compound & space group & system & functional & result & experimental value \\
\hline
scheelite-type barium tungstate & - & temperature: 300 & Boltzmann equation in PET-MAD, on a structure that the potential relaxed and DFT didn't & mean lattice thermal conductivity at 300 K by the Boltzmann equation in a learned potential 2.44 W/(m K); lattice thermal conductivity in its best direction at 300 K by the Boltzmann equation in a learned potential 2.68 W/(m K); lattice thermal conductivity in its worst direction at 300 K by the Boltzmann equation in a learned potential 1.94 W/(m K); ratio of the best direction's lattice thermal conductivity to the worst's at 300 K by the Boltzmann equation in a learned potential 1.38; mean lattice thermal conductivity with one isotope of each element at 300 K by the Boltzmann equation in a learned potential 2.45 W/(m K); mean width of the phonons, as a share of their frequency, at 300 K by the Boltzmann equation in a learned potential 2.7 % & thermal conductivity = 3 W/(m K) (single crystal, 298 K) \\
CsI$_{2}$Br (cesium bromodiiodide) & R3m, no. 160 & - & HSE & calculated band gap 2.62 eV & - \\